{"formula": "YCuTeS", "sg": "Cm", "xc": "r²SCAN", "formation energy [eV/atom]": -1.31}
{"formula": "ordered HgS0.8Se0.2", "sg": "I-4", "xc": "r²SCAN", "formation energy [eV/atom]": -0.23}
{"formula": "Ga4Al3P3Sb4", "sg": "R3m", "xc": "SevenNet-l3i5 (machine-learned potential)", "formation energy [eV/atom]": -0.24}
{"formula": "RbK2LaBr6", "sg": "R3", "xc": "MACE-MPA-0 (machine-learned potential)", "formation energy [eV/atom]": -2.03}
{"formula": "PbCd2S3", "sg": "Imm2", "xc": "PET-OMAD-S (machine-learned potential)", "formation energy [eV/atom]": -0.51}
{"formula": "CGeSi4", "sg": "P3m1", "xc": "PET-OMAD-S (machine-learned potential)", "formation energy [eV/atom]": 0.27}
{"formula": "CdPb4Te5", "sg": "I4/mmm", "xc": "revTPSS", "remark": "doubtful: it includes the strain energy of another functional's geometry", "formation energy [eV/atom]": -0.35}
{"formula": "Ta3W2V", "sg": "P4/mmm", "xc": "HSE", "formation energy [eV/atom]": -0.05}
{"formula": "Mg3Ir2RhGa3", "sg": "P-62m", "xc": "LDA", "formation energy [eV/atom]": -0.50}
{"formula": "ZnCdAl2Br8", "sg": "P1", "xc": "r2SCAN+D3(BJ)", "formation energy [eV/atom]": -1.27}
{"formula": "Ba3Lu4O9", "sg": "R-3", "xc": "r2SCAN+rVV10", "formation energy [eV/atom]": -3.56}
{"formula": "HfCu5Al", "sg": "P4/mmm", "xc": "r²SCAN", "formation energy [eV/atom]": 0.09}